Computed values

1. B20 NiSi (space group P213), (001) surface, 6.7 Å film: PET-OMat-S (machine-learned potential) surface energy γ 0.89 J/m^2
2. (001)-oriented rocksalt strontia surface (space group #225), t<sub>film</sub> = 7.8 Å: LAK ionization potential (IP) 3.86 eV